Mg₂AlSi₂ [Immm, orthorhombic], -0.8% axial strain in the [010] direction | DFT-HSE06 | average DOS within approximately ±0.2 eV of the Fermi level: 0.282 states/eV per atom | E_strain: 0.504 meV/atom | uniaxial normal stress (compression negative): -1.236 GPa
Ta₄NbW₅ [P4/mmm, tetragonal] | WC | average DOS within approximately ±0.2 eV of the Fermi level: 0.700 states/eV per atom
ZrAg₃ [P4/nmm, tetragonal] | DFT-HSE06 | average DOS within approximately ±0.2 eV of the Fermi level: 0.351 states/eV per atom
TaPt₂Ni [I4/mmm, tetragonal] | DFT-r2SCAN | average DOS within approximately ±0.2 eV of the Fermi level: 0.404 states/eV per atom | Fermi-surface average of v_F: 5.029 10⁵ m/s
SrCd₂Pt [Cmcm, orthorhombic] | DFT-PBEsol | average DOS within approximately ±0.2 eV of the Fermi level: 0.474 states/eV per atom | Hill shear modulus: 24.35 GPa | modulus of elasticity (Hill average): 64.14 GPa | Poisson's ratio (Voigt–Reuss–Hill average): 0.317 | polycrystalline longitudinal sound velocity: 3.163 km/s | shear sound speed (polycrystalline): 1.637 km/s
TaV₈Mo [C2/m, monoclinic] | DFT-r2SCAN | average DOS within approximately ±0.2 eV of the Fermi level: 1.346 states/eV per atom
CoPtCu₅ [R3m, rhombohedral] | HSEsol | average DOS within approximately ±0.2 eV of the Fermi level: 0.281 states/eV per atom | spin polarization ratio near the Fermi energy: -14.66 % | maximum site-projected spin moment: 2.178 Bohr magnetons
LaPd6Pb [P4/mmm] | DFT-HSE06 | average DOS within approximately ±0.2 eV of the Fermi level: 0.190 states/eV per atom
Mg₃In₂Ga₃ [Immm, orthorhombic] | DFT-r2SCAN | average DOS within approximately ±0.2 eV of the Fermi level: 0.370 states/eV per atom
ScV2 [P6/mmm], +1% biaxial strain in the (0001) plane | DFT (LDA) | average DOS within approximately ±0.2 eV of the Fermi level: 1.125 states/eV per atom | Fermi-surface average of v_F: 2.641 10⁵ m/s | E_strain: 2.280 meV/atom | average of the two in-plane principal stresses (tension taken as positive): 2.401 GPa
CoO₂ [R3̄m, rhombohedral] | r2SCAN+rVV10 | average DOS within approximately ±0.2 eV of the Fermi level: 0.664 states/eV per atom | Fermi-surface average of v_F: 1.766 10⁵ m/s | spin polarization ratio near the Fermi energy: -97.82 % | maximum site-projected spin moment: 0.713 Bohr magnetons
TiIrSi [P6̄2m, hexagonal] | MS2 | average DOS within approximately ±0.2 eV of the Fermi level: 0.600 states/eV per atom
Nb₄W₂CoCu [R3̄m, rhombohedral] | DFT-r2SCAN | average DOS within approximately ±0.2 eV of the Fermi level: 0.679 states/eV per atom | spin polarization ratio near the Fermi energy: 25.52 % | Hill shear modulus: 71.65 GPa | modulus of elasticity (Hill average): 192.5 GPa | elastic modulus C11: 305.9 GPa | elastic modulus C12: 162.1 GPa
SrLaRu2Ge2 [P4mm], +4.5% shear strain between [100] and [001] | r2SCAN+SOC | average DOS within approximately ±0.2 eV of the Fermi level: 0.688 states/eV per atom
ZrPdSi3 [P2/m] | HSE03 | average DOS within approximately ±0.2 eV of the Fermi level: 0.211 states/eV per atom
V₅Co [Cmmm, orthorhombic] | DFT-r2SCAN | average DOS within approximately ±0.2 eV of the Fermi level: 0.867 states/eV per atom